First-principles data

| compound | symmetry | functional | result | observed |
|---|---|---|---|---|
| MgTi2Rh2Sn2 | I-42d | r²SCAN | density 7.60 g/cm³; decomposition energy (negative if stable) -19 meV per atom; cohesive energy Ec 4.72 eV per atom | - |
| trigonal InCu3Cl6 | P31m | rev-vdW-DF2 | density 3.66 g/cm³; decomposition energy (negative if stable) 76 meV per atom | - |
| Hf4Nb5H7 | I4mm | r²SCAN | density 10.24 g/cm³; decomposition energy (negative if stable) 99 meV per atom; cohesive energy Ec 4.89 eV per atom; total density of states (TDOS) at EF 0.68 per eV per atom | - |
| Na2CrO4 | R-3 | r²SCAN | density 2.58 g/cm³; decomposition energy (negative if stable) 28 meV per atom; cohesive energy Ec 4.46 eV per atom | Na2CrO4 (Cmcm): density 2.7 g/cm³, cohesive energy 2950.1 kJ/mol (enthalpy of atomisation at 298.15 K) |
| cubic sodium selenoantimonate | - | r²SCAN | density 3.99 g/cm³; decomposition energy (negative if stable) -5 meV per atom; cohesive energy Ec 2.87 eV per atom | - |
| Th2O2SeS | P4/nmm | r²SCAN | density 9.06 g/cm³; decomposition energy (negative if stable) 1 meV per atom; cohesive energy Ec 7.13 eV per atom | - |
| hexagonal Y5Ge3 | P63/mcm | GGA-PBEsol | density 5.65 g/cm³; total density of states (TDOS) at EF 0.53 per eV per atom | density 5.4 g/cm³ (hexagonal) |
| LiN | Immm | r²SCAN | density 1.93 g/cm³; total density of states (TDOS) at EF 0.332 per eV per atom | - |
| hexagonal GaPt | P63/mmc | r²SCAN | density 13.04 g/cm³; decomposition energy (negative if stable) -72 meV per atom; cohesive energy Ec 4.97 eV per atom; total density of states (TDOS) at EF 0.23 per eV per atom | - |
| cubic PdSrH3 | Pm-3m | r²SCAN | density 5.85 g/cm³; decomposition energy (negative if stable) -52 meV per atom; cohesive energy Ec 3.16 eV per atom; total density of states (TDOS) at EF 0.13 per eV per atom | - |
| hexagonal MnZrNaH6 | P63mc | r²SCAN | density 4.21 g/cm³; decomposition energy (negative if stable) 27 meV per atom; cohesive energy Ec 2.98 eV per atom | - |
| orthorhombic Al2RhLi3 | Amm2 | r²SCAN | density 3.49 g/cm³; cohesive energy Ec 3.27 eV per atom; total density of states (TDOS) at EF 0.386 per eV per atom | - |